Computed values

| compound | space group | system | functional | result |
|---|---|---|---|---|
| face-centered cubic Au | - | [001] axis strained uniaxially by +1.5% | DFT-HSE06 | DOS near EF (about ±0.2 eV) 0.235 states/eV per atom; ⟨vF⟩ 16.33 10⁵ m/s; E_strained − E_unstrained 0.689 meV atom⁻¹; applied uniaxial stress (σ > 0 for tension) 0.554 GPa |
| NiCu3Ga2 | P-3m1 | - | rev-vdW-DF2 | DOS near EF (about ±0.2 eV) 0.517 states/eV per atom |